Calculated properties

## OH-terminated α-cristobalite SiO2(101) bearing 4.9 single Si–OH groups per square nanometer, W atom (bonded to 5 Cl, and to O of the surface) of intact adsorbed WCl5, coverage 0.61 per nm²
r²SCAN+rVV10 results
minimum W–Cl bond length: 2.24 Å
longest W–Cl bond: 2.35 Å
tungsten–oxygen bond distance to the surface: 2.24 Å
height z (z = 0 at the top heavy atom of the adsorbate-free surface): 1.8 Å